Simulation summary

| Formula | Functional | Maximum magnetic moment on an individual atom [Bohr magnetons] | Magnetic polarization J [T] | abs(P(E_F)) [%] | FM stabilisation energy against the most favourable competing order [meV per magnetic atom] |
|---|---|---|---|---|---|
| chi-WCo₃ | r2SCAN | 1.13 | 0.00 | 0.00 | -24 |